Computed values

subsurface interstitial O under the Al/Ru-terminated RuAl(110) surface, the most weakly bound atom of an adsorbed layer of 5.3 O atoms/nm² (4 per cell), with the others left on the surface, most stable site up to 2.15 Å deep by BEEF-vdW on rescaled rev-vdW-DF2 geometries (remark: the same calculation in rev-vdW-DF2 missed its lab check on pure metals) → energy relative to the O adatom 1.66 eV
O absorbed interstitially just beneath the TiSi(210) surface with Si/Ti termination, axes b < c < a, the most weakly bound atom of an adsorbed layer of 5.1 O atoms/nm² (5 per cell), with the others left on the surface, most stable site 2.15 to 4.3 Å deep by RPBE on rescaled rev-vdW-DF2 geometries (remark: the same calculation in rev-vdW-DF2 missed its lab check on pure metals) → energy relative to the O adatom 2.10 eV